Calculated properties

At the rev-vdW-DF2 level, BH2OC(CH3)(CHC(CH3)(O))(ads) on Mo(321) shows a nearest surface Mo distance from adsorbate B of 2.35 angstrom, a nearest surface Mo distance from adsorbate H of 1.89 angstrom, a nearest surface Mo distance from adsorbate O of 1.96 angstrom, a nearest surface Mo distance from adsorbate C of 2.22 angstrom, a d_max(B-H) within the adsorbate of 1.40 angstrom and a d(B–O) in the adsorbate of 1.47 angstrom.